Formula & Case & Theory & Remark & ΔZPE of adsorption prior to reaction [eV] \\
\hline
α-cristobalite SiO2(101) with 4.9 single silanols per nm² & reaction Mg-O-H* + Sn(NMe2)4 → Mg-O-Sn(NMe2)3* + HNMe2 (next cycle's ligand exchange; following O-H* + MgCp2 → O-Mg(C5H5)* + CpH and then O-Mg(C5H5)* + H2O → O-Mg(OH)* + CpH; the grafted Mg is bonded to two O and one OH of the surface), 1.63 nm² cell & r2SCAN+rVV10 & includes a rearrangement of the surface; the reference surface relaxed to a lower form; the starting fragment isn't quite the equation's & 0.03 \\